Computed values

ordered CdS0.5Se0.5(11-20) slab (P3m1, trigonal), d_slab = 6.3 Å / DFT-PBEsol / electron affinity 4.1 eV
HfZrTiN3 (P3m1, trigonal), substitutional arsenic impurity at the nitrogen site (next to 3 Hf and 3 Zr), 1 out of 12 / DFT-PBE / lattice constant a 3.233 Å / lattice constant c 7.854 Å / mean distance from the doped site to its 6 nearest neighbours 2.494 Å / change in volume per atom 6.030 %
PbO-type FeTe, free-standing 2D crystal, 1 ML / PBE+D3(BJ) (remark: doubtful) / density of states within about 0.2 eV of the Fermi level 0.512 states/eV per atom / spin polarisation near the Fermi level 6.15 %
rutile VO2 (P42/mnm) / DFT-PBE (remark: doubtful: it includes the strain energy of another functional's geometry) / formation energy -2.3 eV/atom [measured: formation enthalpy = -713 kJ/mol (tetragonal)]